{"formula": "rhombohedral CoPd2Sc4Zn", "sg": "No. 166", "xc": "LDA", "mean density of states in a window of roughly ±0.4 eV centred on E_F [states/eV per atom]": 0.693}
{"formula": "tetragonal O4TiW", "sg": "No. 119", "case": "oxygen-site nitrogen (N_{O}) (next to 2 Ti and 1 W), x_N = 5%", "xc": "PBEsol", "remark": "doubtful: the cell isn't fully relaxed", "mean density of states in a window of roughly ±0.4 eV centred on E_F [states/eV per atom]": 0.282}
{"formula": "trigonal Al3Ge2La3Rh", "sg": "No. 157", "case": "neutral nitrogen interstitial (N_{i}), calculated in a cell of 27 atoms", "xc": "AM05", "mean density of states in a window of roughly ±0.4 eV centred on E_F [states/eV per atom]": 0.473}
{"formula": "BaZnIn3", "sg": "I4mm", "case": "neutral In-on-Ba antisite, 25-atom cell", "xc": "HSE06", "mean density of states in a window of roughly ±0.4 eV centred on E_F [states/eV per atom]": 0.342}
{"formula": "rhombohedral Al5NiTi", "sg": "No. 160", "case": "aluminum-site cadmium (Cd_{Al}) (site 5 of 5), sublattice concentration 1/20", "xc": "PBEsol", "mean density of states in a window of roughly ±0.4 eV centred on E_F [states/eV per atom]": 0.547}
{"formula": "tetragonal AlCaPt2Sc", "sg": "No. 119", "case": "neutral hydrogen interstitial (H_{i}), calculated in a cell of 25 atoms", "xc": "PBEsol", "mean density of states in a window of roughly ±0.4 eV centred on E_F [states/eV per atom]": 0.538}
{"formula": "cubic Ag12Ga3Pt", "sg": "No. 229", "xc": "PBEsol", "mean density of states in a window of roughly ±0.4 eV centred on E_F [states/eV per atom]": 0.294, "energy of mixing ΔE_mix (reference states: PtAg3 and GaAg3, both in space group Pm-3m) [meV per atom]": -10.05}
{"formula": "Ti5Pd3", "sg": "P4/mmm", "case": "neutral Pd-on-Ti antisite (site 2 of 3), 32-atom cell", "xc": "r²SCAN+SOC", "mean density of states in a window of roughly ±0.4 eV centred on E_F [states/eV per atom]": 0.994}
{"formula": "triclinic ordered Sn0.5Si3Ge1.5C2", "sg": "No. 1", "case": "silicon-site boron (B_{Si}) (site 1 of 6), sublattice concentration 1/18", "xc": "LDA", "mean density of states in a window of roughly ±0.4 eV centred on E_F [states/eV per atom]": 0.124}
{"formula": "tetragonal CaSr11", "sg": "No. 123", "xc": "r2SCAN", "mean density of states in a window of roughly ±0.4 eV centred on E_F [states/eV per atom]": 1.199}
{"formula": "tetragonal IrMg4Zn", "sg": "No. 87", "case": "iridium-site rhodium (Rh_{Ir}), sublattice concentration 1/10", "xc": "mBEEF", "mean density of states in a window of roughly ±0.4 eV centred on E_F [states/eV per atom]": 0.420}
{"formula": "orthorhombic HfOZr", "sg": "No. 65", "xc": "r²SCAN+D3(BJ)-ATM", "mean density of states in a window of roughly ±0.4 eV centred on E_F [states/eV per atom]": 0.465, "energy of mixing ΔE_mix (reference states: Zr2O and Hf2O, both in space group P42/mnm) [meV per atom]": 1.174}